Computed values

compound	symmetry	method	result
Cl6KMnNa2	#1	r2SCAN+U+rVV10	electron mass (at 27° from [10−1]) 9.2 m_e; electron mass (at 9° from [011]) 16 m_e
LiNO2·H2O	#14	r2SCAN+rVV10	electron mass (at 4° from a) 3.5 m_e; electron mass (along b) 25 m_e; electron mass (at 4° from the normal to the ab plane) 34 m_e
NaAuS3	C2/c	DFT (r2SCAN)	electron mass (at 16° from [101]) 0.27 m_e; electron mass (along b) 1.4 m_e; electron mass (at 13° from [10−1]) 1.7 m_e
AgBr8Ga2Rb	#147	r2SCAN+rVV10	electron mass (in the ab plane) 0.37 m_e; electron mass (along c) 0.38 m_e
Cl5In2MgRb	#71	r2SCAN+rVV10	electron mass (along c) 1.2 m_e; electron mass (along a) 1.3 m_e; electron mass (along b) 1.3 m_e
Ba4Co2I5S4	#87	r2SCAN+rVV10	electron mass (along c) 4.2 m_e
Na2LiP3O9·4H2O	P-1	DFT (r2SCAN)	electron mass (at 19° from [10−1]) 0.55 m_e; electron mass (at 8° from b) 0.56 m_e; electron mass (at 13° from [101]) 0.58 m_e
GeK2Se3	#12	r2SCAN+rVV10	electron mass (along b) 0.59 m_e; electron mass (at 16° from the normal to the ab plane) 0.79 m_e; electron mass (at 16° from a) 2.2 m_e
BaCo3O6	#12	r2SCAN+U	electron mass (at 2° from the normal to the ab plane) 23 m_e; electron mass (at 2° from a) 39 m_e
AuCsP	#64	r2SCAN+rVV10	electron mass (along a) 0.38 m_e; electron mass (along b) 1.0 m_e; electron mass (along c) 1.1 m_e
MgGaAlTe2Se2	C2	r2SCAN+rVV10	electron mass (at 3° from a) 0.29 m_e; electron mass (along b) 0.35 m_e; electron mass (at 3° from the normal to the ab plane) 0.41 m_e
Rb2Na3InO4	Pnnm	DFT (r2SCAN)	electron mass (along c) 0.37 m_e; electron mass (along a) 0.38 m_e; electron mass (along b) 0.39 m_e
C8H9BrOS	P-1	r2SCAN+rVV10	electron mass (at 7° from b) 0.71 m_e; electron mass (at 13° from the normal to the ab plane) 2.8 m_e; electron mass (at 12° from the normal to the bc plane) 4.6 m_e
Na4Ni3Sb2O10	C2/m	r2SCAN+U	electron mass (along b) 0.39 m_e; electron mass (along a) 0.40 m_e; electron mass (normal to the ab plane) 0.49 m_e
Ba4N2ClF	R-3m	r2SCAN+rVV10	electron mass (in the ab plane) 0.57 m_e; electron mass (along c) 0.67 m_e
Ag2Cl8KOs	#2	r2SCAN+rVV10	electron mass (at 6° from [110]) 3.7 m_e; electron mass (at 6° from the normal to the ab plane) 5.6 m_e; electron mass (at 12° from [1−10]) 19 m_e
TlCaIO6	P-31c	DFT (r2SCAN)	electron mass (in the ab plane) 0.39 m_e; electron mass (along c) 0.54 m_e
MgTiO(BO3)	Pmc21	r2SCAN+U	electron mass (along b) 7.0 m_e; electron mass (along a) 28 m_e
La3NOS2	#12	DFT (r2SCAN)	electron mass (along b) 0.57 m_e; electron mass (at 21° from the normal to the ab plane) 1.8 m_e; electron mass (at 9° from [10−1]) 3.4 m_e
AmO6SbSr2	#14	DFT (r2SCAN)	electron mass (along b) 5.1 m_e; electron mass (at 17° from a) 16 m_e; electron mass (at 17° from the normal to the ab plane) 21 m_e
SrB4Se7	Pmn21	DFT (r2SCAN)	electron mass (along a) 0.37 m_e; electron mass (along c) 0.72 m_e; electron mass (along b) 1.6 m_e
Al2K2O7Sb2	#164	DFT (r2SCAN)	electron mass (in the ab plane) 0.60 m_e; electron mass (along c) 1.1 m_e
NaPaSSe2	#63	r2SCAN+rVV10	electron mass (along a) 4.1 m_e; electron mass (along b) 24 m_e; electron mass (along c) 31 m_e
C40H24F4N2O8Rh2	#2	r2SCAN+rVV10	electron mass (along a) 1.0 m_e